r2SCAN-D4//ωB97X-D3(BJ) run on the gas-phase silylation ScCl3 + Si2Cl6 → Sc(SiCl3)Cl2 + SiCl4 (remark: not checked against measurements) finished: H(TS) − H(separated reactants) at 298 K on the singlet (S = 0) surface = 68.8 kJ/mol